Simulation summary

r2SCAN+U run on LaBiCrO6 (space group Cc) finished: volumetric mass density = 6.53 g/cc, energy above the convex hull of competing phases = 144 meV/atom
DFT-HSE06 run on PbDy2S4 (space group Pnma) finished: volumetric mass density = 6.34 g/cc, energy above the convex hull of competing phases = 8 meV/atom
r2SCAN+rVV10 run on monoclinic Nd2C3N6 (space group C2/m) finished: volumetric mass density = 4.41 g/cc, energy above the convex hull of competing phases = -300 meV/atom
DFT-r2SCAN run on Cd6PtO8 (space group Fm-3m) finished: volumetric mass density = 8.15 g/cc, energy above the convex hull of competing phases = 0 meV/atom, cohesive energy Ec = 3.49 eV per atom
r2SCAN+rVV10 run on tetragonal Si2BP (space group I-42d) finished: volumetric mass density = 2.69 g/cc, energy above the convex hull of competing phases = 36 meV/atom, cohesive energy Ec = 5.08 eV per atom
rev-vdW-DF2 run on orthorhombic AgPS (space group Pnma) finished: volumetric mass density = 4.55 g/cc, energy above the convex hull of competing phases = 26 meV/atom
DFT-r2SCAN run on tetragonal Zn4Zr5Hf (space group P4mm) finished: volumetric mass density = 7.65 g/cc, energy above the convex hull of competing phases = 13 meV/atom, cohesive energy Ec = 4.32 eV per atom, Fermi-level density of states = 0.57 per eV per atom
DFT-PBEsol run on tetragonal Ga4RhNi3 (space group P4/mmm) finished: volumetric mass density = 9.44 g/cc, energy above the convex hull of competing phases = 39 meV/atom, Fermi-level density of states = 0.38 per eV per atom
DFT-r2SCAN run on monoclinic Na2TeO3 (space group P21/c) finished: volumetric mass density = 4.26 g/cc, energy above the convex hull of competing phases = -59 meV/atom, cohesive energy Ec = 3.78 eV per atom
r2SCAN+rVV10 run on hexagonal Hf2Te3 (space group P63/mmc) finished: volumetric mass density = 8.50 g/cc, energy above the convex hull of competing phases = 83 meV/atom, cohesive energy Ec = 5.01 eV per atom, Fermi-level density of states = 0.19 per eV per atom
revTPSS run on cubic HgY (space group Pm-3m) finished: volumetric mass density = 9.61 g/cc, Fermi-level density of states = 1.05 per eV per atom
DFT-r2SCAN run on orthorhombic Na3K2SiP3 (space group Pnma) finished: volumetric mass density = 1.95 g/cc, energy above the convex hull of competing phases = -10 meV/atom, cohesive energy Ec = 2.76 eV per atom
DFT-r2SCAN run on Ag2ZnSiS4 (space group I-42m) finished: volumetric mass density = 4.37 g/cc, energy above the convex hull of competing phases = 34 meV/atom, cohesive energy Ec = 3.54 eV per atom; vs expt.: Ag2ZnSiS4 (monoclinic, Pc): density 4.366 g/cm³ (calculated from X-ray cell)
r2SCAN+rVV10 run on rhombohedral Sc5Li3Te8 (space group R-3m) finished: volumetric mass density = 5.18 g/cc, energy above the convex hull of competing phases = 15 meV/atom, cohesive energy Ec = 4.23 eV per atom, Fermi-level density of states = 0.34 per eV per atom
r2SCAN+rVV10 run on Au3AsSe4 (space group Pmn21) finished: volumetric mass density = 7.77 g/cc, energy above the convex hull of competing phases = 145 meV/atom, cohesive energy Ec = 3.09 eV per atom
DFT-r2SCAN run on rhombohedral Sc2SbS (space group R-3m) finished: volumetric mass density = 4.75 g/cc, energy above the convex hull of competing phases = 76 meV/atom, cohesive energy Ec = 4.93 eV per atom, Fermi-level density of states = 0.47 per eV per atom
r2SCAN+U run on Li3Cr2VO6 (space group C2/m) finished: volumetric mass density = 4.27 g/cc, energy above the convex hull of competing phases = 2 meV/atom
r2SCAN+rVV10 run on triclinic CdP4O11 (space group P-1) finished: volumetric mass density = 3.28 g/cc, energy above the convex hull of competing phases = 0 meV/atom, cohesive energy Ec = 5.12 eV per atom
DFT-r2SCAN run on cubic Al2Co21B6 (space group Fm-3m) finished: volumetric mass density = 8.04 g/cc, energy above the convex hull of competing phases = 32 meV/atom, cohesive energy Ec = 5.11 eV per atom, Fermi-level density of states = 0.84 per eV per atom
DFT-r2SCAN run on LaRhPdGe2 (space group P4/nmm) finished: volumetric mass density = 8.58 g/cc, energy above the convex hull of competing phases = 14 meV/atom, cohesive energy Ec = 5.15 eV per atom, Fermi-level density of states = 0.58 per eV per atom
DFT-r2SCAN run on monoclinic Rh2CuTe4 (space group C2/m) finished: volumetric mass density = 8.24 g/cc, energy above the convex hull of competing phases = 49 meV/atom, cohesive energy Ec = 3.76 eV per atom, Fermi-level density of states = 0.31 per eV per atom
r2SCAN+rVV10 run on α-AlCaF5 (space group C2/c) finished: volumetric mass density = 2.98 g/cc, energy above the convex hull of competing phases = 14 meV/atom, cohesive energy Ec = 5.53 eV per atom
DFT-r2SCAN run on tetragonal Ti2Sr2As2OF2 (space group I4/mmm) finished: volumetric mass density = 4.93 g/cc, energy above the convex hull of competing phases = -31 meV/atom, cohesive energy Ec = 5.23 eV per atom
r2SCAN+rVV10 run on Cd2Sn2Sb3As (space group C2) finished: volumetric mass density = 5.73 g/cc, energy above the convex hull of competing phases = 9 meV/atom, cohesive energy Ec = 2.71 eV per atom
DFT-r2SCAN run on CaMgZn4 (space group F-43m) finished: volumetric mass density = 5.04 g/cc, energy above the convex hull of competing phases = 44 meV/atom, cohesive energy Ec = 1.83 eV per atom, Fermi-level density of states = 0.32 per eV per atom
DFT-r2SCAN run on Tb2PdO4 (space group Cmce) finished: volumetric mass density = 8.71 g/cc, energy above the convex hull of competing phases = 11 meV/atom
DFT-r2SCAN run on trigonal PdNa2C2 (space group P-3m1) finished: volumetric mass density = 3.27 g/cc, energy above the convex hull of competing phases = 23 meV/atom, cohesive energy Ec = 4.33 eV per atom
r2SCAN+rVV10 run on monoclinic Zn2Hg2Te3S (space group C2) finished: volumetric mass density = 6.85 g/cc, energy above the convex hull of competing phases = 72 meV/atom, cohesive energy Ec = 2.32 eV per atom
r2SCAN+U run on Mg2VO3 (space group P-3m1) finished: volumetric mass density = 4.28 g/cc, energy above the convex hull of competing phases = -1 meV/atom
r2SCAN+rVV10 run on tetragonal Ga3CuAs2Se2 (space group P-4m2) finished: volumetric mass density = 5.46 g/cc, energy above the convex hull of competing phases = 10 meV/atom, cohesive energy Ec = 3.58 eV per atom
r2SCAN+U run on rhombohedral Sn2MnZnO6 (space group R3) finished: volumetric mass density = 6.41 g/cc, energy above the convex hull of competing phases = 33 meV/atom
r2SCAN+rVV10 run on tetragonal SnMg2GeAs4 (space group I-4) finished: volumetric mass density = 4.33 g/cc, energy above the convex hull of competing phases = 10 meV/atom, cohesive energy Ec = 3.29 eV per atom